ωB97X-D3(BJ) predicts that gaseous GeCl3(SMe)⁺ (doublet, cation of: trichloro(methanethiolato)germane) has a minimum Ge–Cl distance between central atom and ligand of 2.075 Å, a maximum centre-to-ligand Ge–Cl distance of 2.086 Å, a distance between Ge and S of 2.331 Å, a minimum bond angle θ(Cl–Ge–Cl) of 114 deg, a widest Cl–Ge–Cl angle of 115 deg and a smallest chlorine–germanium–sulfur angle of 103 deg. ωB97X-D3(BJ) predicts that gaseous GeCl3(OEt)⁻ (doublet, anion of: trichloro(ethoxy)germane) has a minimum Ge–Cl distance between central atom and ligand of 2.242 Å, a maximum centre-to-ligand Ge–Cl distance of 2.383 Å, a distance between Ge and O of 1.793 Å, a minimum bond angle θ(Cl–Ge–Cl) of 101 deg, a widest Cl–Ge–Cl angle of 150 deg and a smallest chlorine–germanium–oxygen angle of 95 deg. PBE0-D3(BJ) predicts that gaseous GeCl3(NHMe) has a shortest Ge-Cl bond in the coordination sphere of the central atom of 2.123 Å, a d$_{max}$(Ge-Cl), center to ligand of 2.141 Å, a d_Ge-N (central atom-ligand bond) of 1.794 Å, an IAO partial charge of the central Ge atom of 1.12 e and a Q$_{Bader}$ of the central Ge of 2.04 e. ωB97X-D3(BJ) predicts that gaseous GeCl3(NHMe)⁻ (doublet, anion of: trichloro(methylamino)germane) has a minimum Ge–Cl distance between central atom and ligand of 2.256 Å, a maximum centre-to-ligand Ge–Cl distance of 2.383 Å, a distance between Ge and N of 1.847 Å, a minimum bond angle θ(Cl–Ge–Cl) of 100 deg, a widest Cl–Ge–Cl angle of 153 deg and a smallest chlorine–germanium–nitrogen angle of 93 deg.